Simulation summary

Zr2Mn3Ge in P6_3/mmc, #194, (10-11) surface by DFT-r2SCAN => surface energy per unit area 1.90 J m⁻²
AgSbTe in P2/c, (100) surface by r2SCAN+rVV10 => surface energy per unit area 0.34 J m⁻²